Calculated properties

formula & space group & system & method & remark & result \\
\hline
MoPt intermetallic & No. 38 & - & AM05 & doubtful: it includes the strain energy of another functional's geometry & formation energy from the elements -0.28 eV/atom \\
Al$_{2}$In$_{3}$NSb$_{4}$ & No. 160 & - & DFT (r2SCAN) & - & minimum optical phonon frequency ω$_{min}$ at the Γ point (imaginary modes negative) 25.04 cm⁻¹ \\
ordered Cd$_{0.25}$Zn$_{0.75}$Se$_{0.75}$Te$_{0.25}$ & No. 8 & +3% uniaxial strain along [001], other dimensions held & MACE-MPA-0 (machine-learned potential) & - & minimum optical phonon frequency ω$_{min}$ at the Γ point (imaginary modes negative) 33.34 cm⁻¹ \\
Li2TiI6 & R-3 & - & r2SCAN+rVV10+SOC & - & formation energy from the elements -1.34 eV/atom \\
SrMg2Sn2 & I4/mmm & - & DFT (r2SCAN) & - & crystallographic density D$_{x}$ 4.407 g/cc; average nearest-neighbor distance 3.047 Å; lattice parameter along the a axis 4.769 Å; c-axis length 12.38 Å; Mg-site bond length averaged over the 4 nearest neighbours 2.902 Å \\
AgSO4 & I-4 & - & vdW-DF-cx+U & - & mean atomic volume 13.4 Å³/atom \\
strontium palladium phosphide (SrPdP) & No. 109 & -1.5% uniaxial strain along [100] & DFT (LDA) & - & mean atomic volume 20.4 Å³/atom \\
Hf3GeO8 & P-43m & - & hybrid DFT (HSE06) & - & calculated minimum direct energy gap 6.136 eV \\